Computed values

orthorhombic Mg3Au2Ga3 in #63 was studied in DFT (r2SCAN), where its interband ε2 at 3 eV equals 14 and its interband ε2 at 5 eV equals 3.3. hexagonal Mg2RhSi in #194 was studied in DFT (r2SCAN), where its interband ε2 at 0.5 eV equals 1.5, its interband ε2 at 0.75 eV equals 18, its interband ε2 at 1 eV equals 21, its interband ε2 at 1.25 eV equals 17, its interband ε2 at 1.5 eV equals 13 and its interband ε2 at 2 eV equals 15. tetragonal Fe3NiAl4 in #123 was studied in DFT (r2SCAN), where its interband ε2 at 3 eV equals 15 and its interband ε2 at 5 eV equals 11. Within DFT (r2SCAN), hexagonal SrIr6Ge3Si in #187 is found to have an interband ε2 at 0.5 eV of 47, an interband ε2 at 0.75 eV of 29, an interband ε2 at 1 eV of 26, an interband ε2 at 1.25 eV of 31, an interband ε2 at 1.5 eV of 22 and an interband ε2 at 2 eV of 21. orthorhombic CaMgPtIn in #36 was studied in DFT (r2SCAN), where its interband ε2 at 3 eV equals 11 and its interband ε2 at 5 eV equals 3.6. Within DFT (r2SCAN), monoclinic Sc3Rh2Si4 in #12 is found to have an interband ε2 at 3 eV of 12 and an interband ε2 at 5 eV of 9.3. tetragonal ZrWRh6 in #123 was studied in DFT (r2SCAN), where its interband ε2 at 0.5 eV equals 21, its interband ε2 at 0.75 eV equals 40, its interband ε2 at 1 eV equals 47, its interband ε2 at 1.25 eV equals 40, its interband ε2 at 1.5 eV equals 45 and its interband ε2 at 2 eV equals 45. Within DFT (r2SCAN), monoclinic Sc6AsP5 in #12 is found to have an interband ε2 at 0.5 eV of 2.6, an interband ε2 at 0.75 eV of 0.49, an interband ε2 at 1 eV of 4.4, an interband ε2 at 1.25 eV of 16, an interband ε2 at 1.5 eV of 16 and an interband ε2 at 2 eV of 14. Within DFT (r2SCAN), trigonal CaAgZn2Ga2 in #164 is found to have an interband ε2 at 0.5 eV of 34, an interband ε2 at 0.75 eV of 41, an interband ε2 at 1 eV of 28, an interband ε2 at 1.25 eV of 22, an interband ε2 at 1.5 eV of 20 and an interband ε2 at 2 eV of 20. Within DFT (r2SCAN), VMnRuAl in P4mm is found to have an interband ε2 at 3 eV of 22 and an interband ε2 at 5 eV of 10. monoclinic CaGa7 in #12 was studied in DFT (r2SCAN), where its interband ε2 at 3 eV equals 16 and its interband ε2 at 5 eV equals 3.7. trigonal YMgAlGe2 in #156 was studied in DFT (r2SCAN), where its interband ε2 at 3 eV equals 20 and its interband ε2 at 5 eV equals 9.6.